DFT results

[r²SCAN+rVV10] ordered Hf0.25Ti0.75O2(011) (space group C222): E_surf = 1.24 J/m2
[DFT-r2SCAN] Ag6GeO4(SO4) (space group I41/amd), (101)-oriented surface: E_surf = 0.49 J/m2
[r²SCAN+rVV10] AgCuI2(100) (space group I-42d): E_surf = 0.24 J/m2
[r²SCAN+rVV10] Pb2MgTeO6(2-1-13) (space group R-3): E_surf = 1.19 J/m2